Calculations on a C atom (in C8H21N3Ta; bonded to 3 H and C; one of 5 alike) of the adsorbed product of the step N-Ta(NtBu)(NEt2)2* + NH3 → N-Ta(NtBu)(NH2)(NEt2)* + HNEt2 (earlier: Ta(NtBu)(NEt2)3 binds at N-H and loses NEt2 as HNEt2) on β-Si₃N₄(0001) slab terminated by 6.0 NH₂ and 6.0 NH per square nanometer of surface (coverage 0.67 per nm²) with r2SCAN ΔSCF on r2SCAN+rVV10 geometries (remark: its lab check passed, but had no case like this; the product may have lower forms) yield a C 1s core-level binding energy (CLBE, from the surface's pre-adsorption vacuum level, aligned to one measured peak) of 289.01 eV.

Calculations on the (F_O–Ti_Hf) defect complex in HfO₂ (hafnium dioxide) in Pca2₁ (charge +2, spin 1/2, on the O site with 3 Hf at a mean 2.10 Å, about C1 symmetry, nucleus: Hf with 7 O at 2.11 to 2.22 Å, 2.16 Å from the atom with the most spin) with PBEsol on HSE06 geometries (remark: the electron may be partly the host's own) yield an atomic spin population (Voronoi partitioning) of -0.006 electrons.

Calculations on the (NO)_Se substitutional defect in an isolated InSe monolayer with HSE yield a highest stable charge state of 1 e and a minimum stable charge state of -1 e.

Calculations on an In atom (neighbours O at 2.08, 2.10, 2.15, 2.20, 2.36 and 2.54 Å; nearest metal Ga at 3.06 Å; 4.1 Å from the defect) at an O vacancy holding one H (charge 0; as H on metal; the missing O was bonded to 1 In, 1 Ga and 1 Zn; nearest metals Zn at 1.7 Å, Ga at 2.0 Å, In at 2.6 Å, Ga at 3.1 Å and Ga at 3.3 Å) in amorphous In-Ga-Zn-O (In:Ga:Zn = 1:2:1) with HSE06 on r2SCAN geometries (remark: not checked against measurements; a learned potential made the glass; it may ionize in a larger cell; this method's Ga and In couplings were 30 to 70% too small in two measured radicals; the isotropic part lacks core polarization; this form is never the stable one in HSE06) yield a ¹¹⁵In hyperfine tensor average (A_xx + A_yy + A_zz)/3 of 72.2 MHz, a smallest-magnitude eigenvalue of the In-115 hyperfine matrix of 71.4 MHz, a ¹¹⁵In hyperfine coupling tensor principal component (intermediate in magnitude) of 71.7 MHz and a principal hyperfine parameter A_ii of ¹¹⁵In (largest in magnitude) of 73.4 MHz.

With transition-state theory with Eckart tunneling on r2SCAN-D4//ωB97X-D3(BJ), we obtain for gas-phase N₂H₄ activation by CuI through oxidative addition to yield Cu(NH₂)₂I (remark: the same calculation in ωB97M-V missed its lab check on rates; spin-contaminated; part of the path wasn't followed, so the barrier may be higher; may be far slower at low pressure; the pair may be trapped as a complex) a log₁₀ of the second-order rate constant (cm³ molecule⁻¹ s⁻¹) in the infinite-pressure limit at 100 °C of -9.4, a log₁₀ of the second-order rate constant (cm³ molecule⁻¹ s⁻¹) in the infinite-pressure limit at 200 °C of -9.3, a log₁₀ of the second-order rate constant (cm³ molecule⁻¹ s⁻¹) in the infinite-pressure limit at 300 °C of -9.3 and a log₁₀ of the second-order rate constant (cm³ molecule⁻¹ s⁻¹) in the infinite-pressure limit at 400 °C of -9.4.

Calculations on a missing C atom near the SiO₂/4H-SiC(112̄0) interface (0.7 Å into the 4H-SiC from interface 1, at a site bonded to 4 Si) with HSE (remark: one site in one model; the defect moves or rebonds away from this site; includes a wider rearrangement of the stack; this method missed its lab check) yield a U_eff = E(q+1) + E(q−1) − 2E(q) at q = 0 of 1.48 eV and a U_eff = E(q+1) + E(q−1) − 2E(q) at q = -1 of 0.08 eV.

With r2SCAN on r2SCAN+rVV10 geometries, we obtain for a free-standing (001) slab of tetragonal (P42/nmc) Hf₀.₅Zr₀.₅O₂ with 2 cation layers (indexed on a 3.6 × 3.6 × 5.2 Å cell, Hf and Zr in alternate planes, with 2 H2O taken up on each face per 26 Å² cell) (remark: not checked against measurements; it may have no barrier to the lower form; only metastable) an energy with respect to the bulk monoclinic (P21/c) phase and isolated H₂O at 0 K of 100.5 meV per cation.

With HSE06 on r2SCAN geometries, we obtain for sulfur replacing carbon at the silicon-core 90° Shockley partial basal dislocation in SiC (silicon carbide) in P6₃mc (4H polytype, Burgers vector 1/3⟨1-100⟩, line along ⟨11-20⟩, glide plane (0001), core structure: glide set, with the single-period reconstruction, one defect per 12.3 Å of line) (remark: the same calculation in r2SCAN missed its lab check in Si) a dislocation binding energy for a Fermi level 0.76 eV above the valence band maximum, positive if attractive of 1.26 eV and a dislocation binding energy for a Fermi level 2.61 eV above the valence band maximum, positive if attractive of 1.25 eV.

With PBE0-D3(BJ) on r2SCAN+rVV10 geometries, we obtain for the reaction Si-N + H2 → Si-H + H-N of one molecule with one Si-N bond in amorphous Si4O5N2 (at one 1.73 Å bond picked as typical, with the attacked Si bonded to 2 O and 2 N, and the leaving N to 3 Si at angles of 131° and 131° to the bond) (remark: a learned potential made the glass; the attacked bond doesn't fully break; a higher saddle may lie on the way) a computed E_g (Γ point, TS) of 5.68 eV.

With harmonic transition-state theory on optB88-vdW//rev-vdW-DF2, we obtain for the reaction HfCpCl3* → HfCpCl2* + Cl* on Si-terminated HfSi(210) (axes b < c < a) (remark: the same calculation in rev-vdW-DF2 missed its lab check on barriers) a lg(k_fwd/s⁻¹) at 200 °C of 8.5, a lg(k_fwd/s⁻¹) at 300 °C of 9.2, a lg(k_fwd/s⁻¹) at 400 °C of 9.7, a log10 of the backward rate constant in site⁻¹ s⁻¹ at 300 °C and unit coverages of 5.2 and a log10 of the fraction of gas-phase collisions with the surface that lead to reaction at 300 °C of 0.0.

With r2SCAN+rVV10//rev-vdW-DF2, we obtain for the reaction Ni(Me-amd)2* → Ni(CH3NC(CH3)NCH2)(Me-amd)* + H* on Al/Ni-terminated NiAl(110) precovered with 5.5 C2H5 per nm² (1.64 nm² cell, Me-amd: N,N'-dimethylacetamidinate) (remark: the same calculation in rev-vdW-DF2 missed its lab check on clean surfaces' barriers; the barrier may be far too high, as the path may not begin at the reactant's lowest pose; counts from the reactant's rearranged layer; the top may be too high, as its layer is in a higher form than the reactant's; the search may have missed a lower arrangement of the layer; getting through the layer probably has a higher barrier; it binds differently on the clean surface) a difference in gas-referenced transition-state energy between the covered and clean surfaces (covered − clean) of 3.20 eV.

With PBEsol on r2SCAN geometries, we obtain for Sb_Al in IrAl in Pm3̄m (remark: not checked against measurements; may not be converged with the cell's size) a dissolution energy of Sb with elemental bulk Sb and Al as reference states of 4.44 eV.